According to HSE06 hybrid DFT, the Hf(Ga)-Ca(Ga) complex in beta-Ga2O3 (#12) (charge +1, spin 1/2, on the Ga site with 6 O at a mean 2.00 Å and the Ga site with 6 O at a mean 2.00 Å, about C1 symmetry, nucleus: Hf with 6 O at 1.96 to 2.16 Å, part of the defect, 5.16 Å from the atom with the most spin) (remark: the isotropic part lacks core polarization) has a principal component of A(¹⁷⁷Hf) with the smallest absolute value of -0.02 MHz, a ¹⁷⁷Hf A-tensor eigenvalue of intermediate magnitude of -0.07 MHz and a principal component of A(¹⁷⁷Hf) with the largest absolute value of -0.07 MHz.
At the r2SCAN+rVV10 level, tetragonal Hf0.5Zr0.5O2 in P42/nmc with non-compensating O vacancies at 1.56% of the O sites (polar-phase (111) in-plane lattice, ε∥ = +2%, this phase in its lowest-energy epitaxial orientation, single quasirandom Hf16Zr16O63 supercell) (remark: this method missed its lab check; the tetragonal cell is distorted, and is tetragonal only on average) shows an energy relative to the polar orthorhombic Pca2_1 film of 33.0 meV per formula unit.
At the r2SCAN+rVV10 level, the etch step (*Si)(*SiH)Si(OH)2 + HF(g) → (*Si)SiF(OH)2 + *SiH2 (HF breaking the Si-Si chain bond; once the site has reacted with 1 H2O) on H-Si(110) surface with each top Si atom singly terminated (supercell cross-section 1.25 nm²) shows a ΔZPE‡ (relative to the adsorbed state) of -0.16 eV, a change in zero-point energy from the separated reactants to the transition state of -0.07 eV, a ZPE correction to E_ads (before reaction) of 0.09 eV and a ZPE correction to the reaction energy (separated reactants → product) of 0.04 eV.
According to RPBE on r2SCAN geometries, the Au(Ru) defect in RuSi (#221) (chemical potentials bounded by the elemental phases or spontaneous vacancy formation, competing compounds not considered) (remark: not checked against measurements; may not be converged with the cell's size) has a solution energy of Au under Ru-rich conditions, relative to bulk Au of 2.76 eV and a solution energy of Au under Si-rich conditions, relative to bulk Au of 2.29 eV.
At the PBE0-D3(BJ)/SMD//B3LYP-D4 level, the aqueous SiH2(GeH3)-GeH3 + F⁻ reaction (Si–Ge cleavage, SiGe cluster model) (6 additional explicit H₂O, etchant at 1 mol L⁻¹, associative reaction path) (remark: this method missed its lab check) shows a Gibbs energy ΔG of the post-reactive complex relative to the reactants at infinite separation (25 °C) of -0.2 kJ mol⁻¹.
According to HISS, a regular Si-Si bond + N near the SiO2/Si(001) interface (model 3) (1.6 Å deep in Si, measured from interface 1) (remark: one site in one model; shallow levels aren't counted; the defect moves or rebonds away from this site; its rebonding leaves an atom further out short of a bond) has a stable charge state q for EF = EV (Si) of 1 e and a q at EF = E_CBM of Si of -1 e.
At the HSE06 on r2SCAN+rVV10 geometries level, wurtzite ZnO with Na on 8.33% of the cation sites and Al on 8.33% of the cation sites (stress-free, one quasi-random Zn40Na4Al4O48 cell, uniform polarization reversal through the layered hexagonal structure) shows a calculated VBM–CBM gap (at the transition state) of 2.70 eV.
According to r2SCAN with HSE06 band edges + a polaron self-interaction correction, Li on Al's site in ScAl7N8 (Cm) (an ordered alloy, on the 2a site with 4 N neighbours at a mean 1.91 Å, in the growth that favours it most, with chemical potentials relative to the elements of -0.56 eV for Li and -2.23 eV for Al) (remark: a lower state may be missing; the host itself is unstable; the chemical potentials are unsure; not checked against measurements) has an energy of formation for net charge -1 with the electron chemical potential at the VBM of 5.38 eV.
According to optB86b-vdW, antiparallel bilayer ZnBr2 (CdI2 structure) in AbC AcB stacking (site order: bottom to top, uppercase = anion) (remark: not checked against measurements; sensitive to the choice of valence shells) has an interlayer distance between facing atomic planes of 3.249 Å.
According to RPBE, Ta diffusion along the Σ3 (112)[1-10] symmetric tilt grain boundary in fcc Rh (remark: the same calculation in r2SCAN missed its lab check) has a relative stability of substitutional Ta (energy above the lowest-energy Ta state there) of 0.00 eV, an energy of the Ta_Rh–V_Rh pair relative to the most stable Ta state there of 1.31 eV and a Ta interstitial(cy) energy relative to the Ta ground-state configuration there of 2.58 eV.
According to harmonic transition-state theory on RPBE//rev-vdW-DF2, Co(CO)3(NO)_ads → Co(CO)2(NO)_ads + CO_ads on the Co/Si-terminated (100) face of CoSi (areal density of preadsorbed Si = 13.7 nm⁻²) (cell cross-section 1.17 nm^2) (remark: may be too fast, as any rise to the separated fragments isn't counted) has a log10 of the probability of reaction per surface impingement from the gas at 300 °C of -6.8.
At the r2SCAN+rVV10//rev-vdW-DF2 level, the reaction H2* → 2 H* on Al-terminated γ-TiAl(110) precovered with 13.9 N per nm² (cell cross-section 1.37 nm^2) (remark: the same calculation in rev-vdW-DF2 missed its lab check on clean surfaces' barriers; the surface itself rearranges; the layer rearranges into a lower form than its reference; an adsorbed state may be short-lived; the layer has a lower arrangement that the search missed; counts from the reactant's rearranged layer; the top may be too high, as its layer is in a higher form than the reactant's; may include a further rebuilding of the surface; a lower path may have been missed; the slab's lower magnetic state isn't used) shows a reaction barrier measured from the adsorbed reactant of 0.58 eV.
According to r2SCAN meta-GGA, an O atom (bonded to 1 Ga and 2 Zn; to 1 Ga and 3 Zn without the defect; 3.22 Å from the defect) at an O vacancy holding two H (charge +2; as one H on metal and a hydroxyl; the missing O was bonded to 1 In, 1 Ga and 1 Zn; nearest metals Ga at 1.7 Å, In at 2.3 Å, Zn at 2.4 Å, In at 3.3 Å and Zn at 3.4 Å) in amorphous 2:1:2 indium-gallium-zinc oxide (remark: such values missed their lab check; a learned potential made the glass) has a C_Q(¹⁷O) of -4.30 MHz and a quadrupole asymmetry parameter η of 0.83.
At the r2SCAN meta-GGA level, interstitial O in amorphous In-Ga-Zn oxide (In:Ga:Zn = 4:1:1) (at a site where it rests at charge 0 as a peroxide ion, with O bonded to In at 2.15 Å, In at 2.37 Å, and O bonded to In at 2.15 Å, In at 2.28 Å, In at 2.38 Å, Fermi level at the conduction band minimum, against ½O2) (remark: a learned potential made the glass; not checked against measurements, and a related check on crystals missed; one site in one model; includes a lasting rearrangement of the glass) shows an E_form, charge state -2 of -0.62 eV.
According to BEEF-vdW on rev-vdW-DF2 geometries, an ordered monolayer of the amine C4H11N (R-NH2 → RNH2*, R = butyl) on bare WC(0001), ending in W (remark: this kind of calculation missed its lab check) has a packing density with the lowest energy per molecule among 3.9, 4.55 and 5.47 of 3.90 molecules/nm².
According to r2SCAN meta-GGA, AlCo (#221) (compressed along the [100] axis, cell otherwise free to relax) (remark: run without spin, though a magnetic state lies lower at the highest stress; past the first instability in r2SCAN) has a min. phonon freq. (8% compressive strain, small-supercell q-points, excl. Γ acoustic modes, imaginary if < 0) of 5.05 THz, a min. phonon freq. (12% compressive strain, small-supercell q-points, excl. Γ acoustic modes, imaginary if < 0) of 3.93 THz, a min. phonon freq. (20% compressive strain, small-supercell q-points, excl. Γ acoustic modes, imaginary if < 0) of -3.85 THz and a min. phonon freq. (30% compressive strain, small-supercell q-points, excl. Γ acoustic modes, imaginary if < 0) of -10.48 THz.
At the r2SCAN-D4//ωB97X-D3(BJ) level, the gas-phase protolysis Ti(CH3)2Cp2 + CH3OH → Ti(CH3O)(CH3)2Cp + CpH (remark: the same calculation in ωB97M-V missed its lab check on activation energies; part of the path wasn't followed, so the barrier may be higher) shows a singlet TS enthalpy relative to isolated reactants (T = 298 K) of 57.7 kJ mol⁻¹.
According to HSE06 hybrid DFT, the Mo(Al) defect in sapphire (Al2O3) (charge -1, spin 1, about C3 symmetry, nucleus: O with 4 Al at 1.85 to 1.98 Å, 3.8 Å from the atom with the most spin, mean of 3 alike) has an isotropic hyperfine parameter a for ¹⁷O of -0.96 MHz, an anisotropic ¹⁷O hyperfine coupling constant b (A∥ = a + 2b) of -0.22 MHz, a ¹⁷O quadrupole coupling constant of 2.38 MHz, a η of 0.40 and a N↑ − N↓ in the atom's Voronoi cell of 0.001 electrons.
At the r2SCAN meta-GGA level, an O atom (bonded to 1 In and 3 Ga; 3.34 Å from the defect) at an O vacancy holding one H (charge -1; as H on metal; the missing O was bonded to 1 In and 2 Ga; nearest metals In at 1.8 Å, Ga at 1.8 Å, Ga at 2.4 Å, Ga at 3.2 Å and Ga at 3.3 Å) in amorphous 1:4:1 indium-gallium-zinc oxide (remark: not checked against measurements; a learned potential made the glass; metals trap two of the electrons, and in HSE06 such forms are almost never as stable as charge +1; without the cell's charged background, about 0.2 eV higher per unit of positive charge; with the core hole its sign may differ) shows an initial-state O 1s core-level binding energy shift relative to the O average in the defect-free film of 0.35 eV and an O 1s binding energy shift in the initial-state approximation, relative to the same atom without the defect of -0.15 eV.
At the r2SCAN molecular dynamics level, the O recoil in GaInO4Zn (layered, ordered Ga/Zn sites, lattice constants b < a < c, 2 Ga + 2 Zn neighbours, 182 atoms, T = 0 K, PKA direction [0.39 -1 -0.17], 62° from the nearest bond direction, impact parameter 0.5 Å on the O atom 4.2 Å along the path, single run with E_PKA = 14.3 eV) (remark: may be off, as a trajectory didn't conserve energy well) shows a PKA kinetic energy at t = 2.57 fs of 13.67 eV, a PKA kinetic energy at t = 4.29 fs of 12.87 eV, a PKA kinetic energy at t = 6.03 fs of 12.01 eV, a PKA kinetic energy at t = 8.74 fs of 10.76 eV, a PKA kinetic energy at t = 12.58 fs of 8.74 eV and a PKA kinetic energy at t = 19.1 fs of 4.95 eV.
At the HSE06 on r2SCAN geometries level, an O atom (bonded to 1 In and 3 Zn; 3.14 Å from the defect) at interstitial H (charge -1; as H on metal; nearest metals Zn at 1.6 Å, Zn at 1.9 Å, In at 2.0 Å, Zn at 2.2 Å and In at 3.4 Å) in amorphous 5:1:6 indium-gallium-zinc oxide (remark: such values missed their lab check; a learned potential made the glass; usually not the lowest form at this charge; the sign means little, as η is near 1) shows a C_Q(¹⁷O) of -1.97 MHz.
According to HSE06 on r2SCAN geometries, substitutional Si on the C site at the C core of a Lomer dislocation in CSi (#216) (Burgers vector 1/2⟨110⟩, line along ⟨110⟩, glide plane (001), core structure: 5/7 ring, one defect per 12.3 Å of line) (remark: not checked against measurements; the crystal between the cell's cores is strongly sheared) has an equilibrium charge state q at the dislocation core for EF = E_VBM + Eg/2 of 0.00 e, a stable q (bulk site, EF − EV = Eg/2) of 0.00 e, a Fermi level above the bulk VBM at which the defect at the core changes between charge states +1 and 0 of 0.49 eV and a (+1/0) transition level above the bulk valence band maximum for the defect in bulk material of 0.32 eV.
According to DD-r2SCAN, the Cr(Al) defect in rhombohedral perovskite AlLaO3 (spin-polarized, total moment 2 μB at charge state +1 and 3 μB at charge state 0) (remark: such values missed their lab check) has a classical (Franck-Condon) emission energy for radiative electron capture at charge +1 of 3.59 eV, a Franck-Condon photoionization energy for electron release from charge 0 of 5.63 eV, a vertical optical emission energy, defect to valence band, charge 0 before capture of 0.61 eV and a vertical photoionisation energy for hole release from charge state +1 of 2.65 eV.
According to PBEsol + non-self-consistent spin-orbit coupling on rescaled r2SCAN geometries, AlNb3 (#223) (remark: not checked against measurements) has a bulk ballistic conductance per unit area along [1-10] at 300 K of 0.935 ×10¹⁵ S/m².